DFT results

We ran LAK on r2SCAN geometries on an H atom (neighbours In at 1.69 Å (which has 4 O); nearest O at 2.42 and 2.87 Å) at an O vacancy holding two H (charge 0; as two H on metals; the missing O was bonded to 1 In, 1 Ga and 1 Zn; nearest metals Zn at 2.6 Å, In at 2.6 Å, Ga at 2.7 Å, Zn at 2.9 Å and Zn at 3.2 Å) in underdense amorphous InGaZnO4 of density 5.53 g/cm³ (remark: such values missed their lab check, which had only other elements; a learned potential made the glass) and found that its ²H QCC (C_Q) is 0.072 MHz and its electric-field-gradient (EFG) asymmetry η is 0.07.
When an H atom (of a hydroxyl; nearest O at 0.984 and 1.75 Å; its O has In at 2.07 Å (which has 6 O), In at 2.26 Å (6 O)) at interstitial H (charge +1; as a hydroxyl; nearest metals Ga at 2.4 Å, In at 2.6 Å, In at 2.9 Å, In at 3.1 Å and In at 3.3 Å) in a-InGaZnO (In:Ga:Zn = 10:1:1) is calculated with r²SCAN (remark: such values missed their lab check, which had only other elements; a learned potential made the glass; includes a lasting rearrangement of the glass), the ²H QCC (C_Q) is 0.233 MHz and the electric-field-gradient (EFG) asymmetry η is 0.09.
When an H atom (of a hydroxyl; nearest O at 0.972 and 2.28 Å; its O has Zn at 2.06 Å (which has 4 O), In at 2.28 Å (6 O), In at 2.29 Å (6 O)) at interstitial H (charge +1; as a hydroxyl; nearest metals Zn at 2.5 Å, In at 2.6 Å, In at 2.6 Å, Zn at 2.6 Å and Zn at 2.9 Å) in amorphous In-Zn-O with In:Zn = 1:1 is calculated with LAK on r2SCAN geometries (remark: such values missed their lab check, which had only other elements; a learned potential made the glass; includes a lasting rearrangement of the glass), the ²H QCC (C_Q) is 0.278 MHz and the electric-field-gradient (EFG) asymmetry η is 0.03.
We ran HSE06 on r2SCAN geometries on an H atom (of a hydroxyl; nearest O at 0.997 and 1.74 Å; its O has In at 2.26 Å (which has 5 O), In at 2.27 Å (6 O), In at 2.31 Å (4 O)) at an O vacancy holding two H (charge +2; as one H on metal and a hydroxyl; the missing O was bonded to 3 In; nearest metals In at 2.0 Å, In at 2.2 Å, In at 2.2 Å, Ga at 3.0 Å and Zn at 3.1 Å) in amorphous In-Ga-Zn oxide (In:Ga:Zn = 4:2:3) (remark: such values missed their lab check, which had only other elements; a learned potential made the glass) and found that its ²H QCC (C_Q) is 0.202 MHz and its electric-field-gradient (EFG) asymmetry η is 0.07.
When an H atom (neighbours Zn at 1.65 Å (which has 3 O), In at 1.86 Å (4 O); nearest O at 2.59 and 2.60 Å) at interstitial H (charge -1; as H on metal; nearest metals Zn at 1.6 Å, In at 1.9 Å, Zn at 2.7 Å, Zn at 2.8 Å and Zn at 2.8 Å) in amorphous In-Zn-O with In:Zn = 1:2 is calculated with LAK on r2SCAN geometries (remark: such values missed their lab check, which had only other elements; a learned potential made the glass; the structure isn't a minimum in HSE06; usually not the lowest form at this charge), the ²H QCC (C_Q) is 0.055 MHz and the electric-field-gradient (EFG) asymmetry η is 0.65.
When an H atom (neighbours Ga at 1.58 Å (which has 3 O); nearest O at 2.57 and 2.67 Å) at an O vacancy holding one H (charge -1; as H on metal; the missing O was bonded to 2 In and 1 Ga; nearest metals In at 1.4 Å, In at 1.8 Å, Ga at 2.3 Å, Zn at 3.4 Å and Zn at 3.4 Å) in a-InGaZnO (In:Ga:Zn = 1:3:2) is calculated with HSE06 on r2SCAN geometries (remark: such values missed their lab check, which had only other elements; a learned potential made the glass; metals trap two of the electrons, and in HSE06 such forms are almost never as stable as charge +1), the ²H QCC (C_Q) is 0.071 MHz and the electric-field-gradient (EFG) asymmetry η is 0.05.
We ran HSE06 on r2SCAN geometries on an H atom (of a hydroxyl; nearest O at 0.993 and 1.68 Å; its O has Ga at 1.96 Å (which has 5 O), In at 2.26 Å (6 O)) at interstitial H (charge -1; as a hydroxyl; nearest metals Ga at 2.6 Å, In at 2.7 Å, In at 2.8 Å, In at 2.9 Å and Zn at 2.9 Å) in a-InGaZnO (In:Ga:Zn = 1:4:1) (remark: such values missed their lab check, which had only other elements; a learned potential made the glass; metals trap two of the electrons, and in HSE06 such forms are almost never as stable as charge +1; includes a lasting rearrangement of the glass) and found that its ²H QCC (C_Q) is 0.206 MHz and its electric-field-gradient (EFG) asymmetry η is 0.04.
We ran HSE06 on r2SCAN geometries on an H atom (of a hydroxyl; nearest O at 0.996 and 1.80 Å; its O has In at 2.25 Å (which has 5 O), In at 2.30 Å (6 O), In at 2.35 Å (6 O)) at interstitial H (charge +1; as a hydroxyl; nearest metals In at 2.6 Å, In at 2.6 Å, In at 2.9 Å, In at 3.0 Å and In at 3.2 Å) in amorphous In2O3 (remark: such values missed their lab check, which had only other elements; a learned potential made the glass) and found that its ²H QCC (C_Q) is 0.208 MHz and its electric-field-gradient (EFG) asymmetry η is 0.07.
We ran r²SCAN on an H atom (neighbours Ga at 1.66 Å (which has 3 O), Zn at 1.82 Å (3 O); nearest O at 2.69 and 2.87 Å) at an O vacancy holding one H (charge +1; as H on metal; the missing O was bonded to 1 In, 2 Ga and 1 Zn; nearest metals Ga at 1.8 Å, Zn at 1.9 Å, In at 2.6 Å, Ga at 2.9 Å and Ga at 3.3 Å) in a-InGaZnO (In:Ga:Zn = 1:3:6) (remark: such values missed their lab check, which had only other elements; a learned potential made the glass; includes a lasting rearrangement of the glass) and found that its ²H QCC (C_Q) is 0.059 MHz and its electric-field-gradient (EFG) asymmetry η is 0.44.
When an H atom (neighbours Ga at 1.64 Å (which has 4 O), Ga at 1.65 Å (4 O); nearest O at 2.19 and 2.21 Å) at interstitial H (charge -1; as H on metal; nearest metals Ga at 1.6 Å, Ga at 1.7 Å, Ga at 2.5 Å, Ga at 2.6 Å and Ga at 3.2 Å) in a-Ga2O3 is calculated with LAK on r2SCAN geometries (remark: such values missed their lab check, which had only other elements; a learned potential made the glass; usually not the lowest form at this charge), the ²H QCC (C_Q) is 0.109 MHz and the electric-field-gradient (EFG) asymmetry η is 0.05.
When an H atom (of a hydroxyl; nearest O at 0.974 and 2.27 Å; its O has Zn at 2.05 Å (which has 4 O), In at 2.15 Å (4 O), Zn at 2.24 Å (5 O)) at interstitial H (charge -1; as a hydroxyl; nearest metals Zn at 2.4 Å, Zn at 2.5 Å, In at 2.5 Å, Zn at 2.5 Å and In at 2.9 Å) in a-InGaZnO (In:Ga:Zn = 5:1:6) is calculated with r²SCAN (remark: such values missed their lab check, which had only other elements; a learned potential made the glass; metals trap two of the electrons, and in HSE06 such forms are almost never as stable as charge +1; includes a lasting rearrangement of the glass), the ²H QCC (C_Q) is 0.272 MHz and the electric-field-gradient (EFG) asymmetry η is 0.04.
We ran LAK on r2SCAN geometries on an H atom (neighbours In at 1.85 Å (which has 5 O), Zn at 1.90 Å (4 O); nearest O at 2.62 and 2.69 Å) at an O vacancy holding one H (charge -1; as H on metal; the missing O was bonded to 3 In and 1 Zn; nearest metals In at 1.7 Å, Zn at 2.1 Å, In at 2.5 Å, In at 2.6 Å and In at 3.4 Å) in a-InGaZnO (In:Ga:Zn = 5:1:3) (remark: such values missed their lab check, which had only other elements; a learned potential made the glass; it may ionize in a larger cell; metals trap two of the electrons, and in HSE06 such forms are almost never as stable as charge +1) and found that its ²H QCC (C_Q) is 0.036 MHz and its electric-field-gradient (EFG) asymmetry η is 0.65.